Computed values

Q: What does r2SCAN meta-GGA give for trigonal AsCHfNb (P-3m1)?
A: The plasma frequency is 3.20 eV, the rms Fermi velocity is 6.06 ×10⁵ m/s, the resistivity times mean free path is 30.2 ×10⁻¹⁶ Ω m², the lowest plasma frequency is 3.18 eV, the highest plasma frequency is 3.21 eV and the resistivity times mean free path along best axis is 29.4 ×10⁻¹⁶ Ω m².

Q: What does r2SCAN meta-GGA give for tetragonal MoTa2Zn (P4/mmm)?
A: The plasma frequency is 3.58 eV, the rms Fermi velocity is 5.21 ×10⁵ m/s, the resistivity times mean free path is 20.8 ×10⁻¹⁶ Ω m², the lowest plasma frequency is 3.55 eV, the highest plasma frequency is 3.63 eV and the resistivity times mean free path along best axis is 20.4 ×10⁻¹⁶ Ω m².

Task: estimate the r2SCAN meta-GGA result for tetragonal Cu12Sc (I4/mmm).
Answer: plasma frequency 5.36 eV, rms Fermi velocity 5.90 ×10⁵ m/s, resistivity times mean free path 11.0 ×10⁻¹⁶ Ω m², lowest plasma frequency 4.49 eV, highest plasma frequency 5.75 eV and resistivity times mean free path along best axis 9.95 ×10⁻¹⁶ Ω m²

Q: What does r2SCAN meta-GGA give for tetragonal AuPt4Si3Sr2 (P-4m2)?
A: The plasma frequency is 4.42 eV, the rms Fermi velocity is 5.73 ×10⁵ m/s, the resistivity times mean free path is 15.2 ×10⁻¹⁶ Ω m², the lowest plasma frequency is 2.78 eV, the highest plasma frequency is 5.05 eV and the resistivity times mean free path along best axis is 11.8 ×10⁻¹⁶ Ω m².

Q: What does r2SCAN meta-GGA give for Sc2HfNi4Ge4 (Immm)?
A: The plasma frequency is 2.70 eV, the rms Fermi velocity is 2.47 ×10⁵ m/s, the resistivity times mean free path is 19.3 ×10⁻¹⁶ Ω m², the lowest plasma frequency is 2.29 eV, the highest plasma frequency is 3.04 eV and the resistivity times mean free path along best axis is 15.9 ×10⁻¹⁶ Ω m².

Q: What does r2SCAN meta-GGA give for Ho2Al3Ge4 (Cmce)?
A: The plasma frequency is 3.64 eV, the rms Fermi velocity is 6.55 ×10⁵ m/s, the resistivity times mean free path is 27.7 ×10⁻¹⁶ Ω m², the lowest plasma frequency is 1.81 eV, the highest plasma frequency is 5.17 eV and the resistivity times mean free path along best axis is 17.0 ×10⁻¹⁶ Ω m².

Q: What does r2SCAN meta-GGA give for V8N (P42/mnm)?
A: The plasma frequency is 3.77 eV, the rms Fermi velocity is 2.64 ×10⁵ m/s, the resistivity times mean free path is 9.64 ×10⁻¹⁶ Ω m², the lowest plasma frequency is 3.07 eV, the highest plasma frequency is 4.87 eV and the resistivity times mean free path along best axis is 5.92 ×10⁻¹⁶ Ω m².

Q: What does r2SCAN meta-GGA give for Mg2Ni2Zn (P4/mbm)?
A: The plasma frequency is 5.05 eV, the rms Fermi velocity is 4.69 ×10⁵ m/s, the resistivity times mean free path is 10.3 ×10⁻¹⁶ Ω m², the lowest plasma frequency is 4.39 eV, the highest plasma frequency is 6.15 eV and the resistivity times mean free path along best axis is 9.06 ×10⁻¹⁶ Ω m².

Task: estimate the r2SCAN+rVV10 result for orthorhombic BiGeLa2 (Cmcm).
Answer: plasma frequency 2.23 eV, rms Fermi velocity 3.38 ×10⁵ m/s, resistivity times mean free path 35.5 ×10⁻¹⁶ Ω m², lowest plasma frequency 1.69 eV, highest plasma frequency 2.88 eV and resistivity times mean free path along best axis 20.3 ×10⁻¹⁶ Ω m²

Task: estimate the r2SCAN meta-GGA result for La2RhB10 (Pbam).
Answer: plasma frequency 2.99 eV, rms Fermi velocity 4.67 ×10⁵ m/s, resistivity times mean free path 26.7 ×10⁻¹⁶ Ω m², lowest plasma frequency 2.69 eV, highest plasma frequency 3.51 eV and resistivity times mean free path along best axis 20.7 ×10⁻¹⁶ Ω m²

Q: What does r2SCAN meta-GGA give for tetragonal AgCu2S4Ti (I-42m)?
A: The plasma frequency is 1.57 eV, the rms Fermi velocity is 1.62 ×10⁵ m/s, the resistivity times mean free path is 35.0 ×10⁻¹⁶ Ω m², the lowest plasma frequency is 1.57 eV, the highest plasma frequency is 1.59 eV and the resistivity times mean free path along best axis is 30.3 ×10⁻¹⁶ Ω m².

Q: What does r2SCAN meta-GGA give for orthorhombic Ga5Ru6Sc (Immm)?
A: The plasma frequency is 4.47 eV, the rms Fermi velocity is 3.86 ×10⁵ m/s, the resistivity times mean free path is 10.5 ×10⁻¹⁶ Ω m², the lowest plasma frequency is 3.86 eV, the highest plasma frequency is 4.95 eV and the resistivity times mean free path along best axis is 9.07 ×10⁻¹⁶ Ω m².

Task: estimate the r2SCAN meta-GGA result for hexagonal Co6ErGe6 (P6/mmm).
Answer: plasma frequency 2.23 eV, rms Fermi velocity 3.38 ×10⁵ m/s, resistivity times mean free path 35.8 ×10⁻¹⁶ Ω m², lowest plasma frequency 1.72 eV, highest plasma frequency 2.99 eV and resistivity times mean free path along best axis 20.8 ×10⁻¹⁶ Ω m²

Task: estimate the r2SCAN meta-GGA result for orthorhombic Cu5Mn (Cmmm).
Answer: plasma frequency 7.16 eV, rms Fermi velocity 8.35 ×10⁵ m/s, resistivity times mean free path 8.72 ×10⁻¹⁶ Ω m², lowest plasma frequency 6.94 eV, highest plasma frequency 7.37 eV and resistivity times mean free path along best axis 8.25 ×10⁻¹⁶ Ω m²

Q: What does r2SCAN meta-GGA give for monoclinic HfRh2Zr6 (C2/m)?
A: The plasma frequency is 3.35 eV, the rms Fermi velocity is 3.15 ×10⁵ m/s, the resistivity times mean free path is 14.9 ×10⁻¹⁶ Ω m², the lowest plasma frequency is 2.70 eV, the highest plasma frequency is 4.34 eV and the resistivity times mean free path along best axis is 9.16 ×10⁻¹⁶ Ω m².

Q: What does r2SCAN+rVV10 give for RbYbGaTe3 (Cmcm)?
A: The plasma frequency is 1.48 eV, the rms Fermi velocity is 1.85 ×10⁵ m/s, the resistivity times mean free path is 82.0 ×10⁻¹⁶ Ω m², the lowest plasma frequency is 0.33 eV, the highest plasma frequency is 2.34 eV and the resistivity times mean free path along best axis is 34.3 ×10⁻¹⁶ Ω m².

Q: What does r2SCAN meta-GGA give for monoclinic GaLa3Rh (C2/m)?
A: The plasma frequency is 1.92 eV, the rms Fermi velocity is 2.32 ×10⁵ m/s, the resistivity times mean free path is 33.1 ×10⁻¹⁶ Ω m², the lowest plasma frequency is 1.75 eV, the highest plasma frequency is 2.01 eV and the resistivity times mean free path along best axis is 30.3 ×10⁻¹⁶ Ω m².

Task: estimate the r2SCAN meta-GGA result for orthorhombic CuIn5Rh6 (Cmmm).
Answer: plasma frequency 4.12 eV, rms Fermi velocity 7.35 ×10⁵ m/s, resistivity times mean free path 23.3 ×10⁻¹⁶ Ω m², lowest plasma frequency 4.10 eV, highest plasma frequency 4.14 eV and resistivity times mean free path along best axis 22.2 ×10⁻¹⁶ Ω m²

Task: estimate the r2SCAN meta-GGA result for Mg2AlSn (I4/mmm).
Answer: plasma frequency 8.86 eV, rms Fermi velocity 13.4 ×10⁵ m/s, resistivity times mean free path 8.69 ×10⁻¹⁶ Ω m², lowest plasma frequency 7.70 eV, highest plasma frequency 9.38 eV and resistivity times mean free path along best axis 7.98 ×10⁻¹⁶ Ω m²

Task: estimate the r2SCAN meta-GGA result for monoclinic Mg2PdSn2 (C2/m).
Answer: plasma frequency 4.05 eV, rms Fermi velocity 7.21 ×10⁵ m/s, resistivity times mean free path 23.5 ×10⁻¹⁶ Ω m², lowest plasma frequency 3.36 eV, highest plasma frequency 4.88 eV and resistivity times mean free path along best axis 17.6 ×10⁻¹⁶ Ω m²

Q: What does r2SCAN meta-GGA give for orthorhombic CGaLa4 (Cmc21)?
A: The plasma frequency is 2.02 eV, the rms Fermi velocity is 2.57 ×10⁵ m/s, the resistivity times mean free path is 33.2 ×10⁻¹⁶ Ω m², the lowest plasma frequency is 1.68 eV, the highest plasma frequency is 2.26 eV and the resistivity times mean free path along best axis is 28.2 ×10⁻¹⁶ Ω m².

Q: What does r2SCAN meta-GGA give for rhombohedral BiMg3Rh3 (R-3m)?
A: The plasma frequency is 3.46 eV, the rms Fermi velocity is 3.99 ×10⁵ m/s, the resistivity times mean free path is 18.7 ×10⁻¹⁶ Ω m², the lowest plasma frequency is 3.42 eV, the highest plasma frequency is 3.48 eV and the resistivity times mean free path along best axis is 17.2 ×10⁻¹⁶ Ω m².

Q: What does r2SCAN meta-GGA give for monoclinic Au2Ge2Sr3 (C2/m)?
A: The plasma frequency is 2.82 eV, the rms Fermi velocity is 4.49 ×10⁵ m/s, the resistivity times mean free path is 29.1 ×10⁻¹⁶ Ω m², the lowest plasma frequency is 1.63 eV, the highest plasma frequency is 3.83 eV and the resistivity times mean free path along best axis is 15.9 ×10⁻¹⁶ Ω m².

Q: What does r2SCAN meta-GGA give for trigonal C2Sc3Te2Y (P3m1)?
A: The plasma frequency is 2.31 eV, the rms Fermi velocity is 4.81 ×10⁵ m/s, the resistivity times mean free path is 48.0 ×10⁻¹⁶ Ω m², the lowest plasma frequency is 1.13 eV, the highest plasma frequency is 2.71 eV and the resistivity times mean free path along best axis is 35.6 ×10⁻¹⁶ Ω m².